* Mg3Mo2Al18 (#227), (111) slab, terminated by 3 Al, with 3 Al and Mg beneath and, on the other side, terminated by 6 Al, with 3 Al beneath: r2SCAN mean surface excess energy per unit area 1.11 J m-2, average of the principal surface stresses (mean of both faces, tension positive) 1.7 N/m
* AZTS (#82), self-trapped hole (STH): r2SCAN (remark: no self-trapped carrier was found) trapping energy 0.00 eV
* RhAl0.75Mn0.25 (Pm-3m), random alloy: r2SCAN site-averaged size of the atomic-sphere spin moment on rhodium 0.11 μB, site-averaged size of the atomic-sphere spin moment on manganese 3.93 μB
* alpha-dizirconium oxide phosphate, (10-1) slab, ZrO3-terminated, with O beneath, from the bulk band edges: HSE06 electron affinity 2.14 eV
* C8H16Mn3N6O16 (P-1), (110) surface, ending in half a plane of H over half a plane of H and OH: r²SCAN+U+rVV10 calculated E_gap at the surface 2.49 eV
* MnB4 (Immm), (001) surface, ending in 2 B over Mn: r2SCAN mean tensile surface stress (τ11 + τ22)/2 6.3 N/m
* Sr2CuO2Br (#166), H in an interstitial position, at the defect's most favorable μ limit: r²SCAN with HSE06 band edges defect formation energy E^f for a mid-gap Fermi level 1.86 eV
* Pr(HF)(BF4)2F (#11), (100) slab, terminated by F (out of F3B), with F, B (out of FB), 2 F, F (out of FB), F2B (out of F3B) and Pr beneath, from the bulk band edges: r2SCAN (remark: 4f levels left out) IP 11.38 eV